Computed values

- NiPtRu2(11-20) surface [No. 160], 4.0 Å thick film: SOGGA (remark: doubtful: it includes the strain energy of another functional's geometry) γ_surf 2.98 J/m²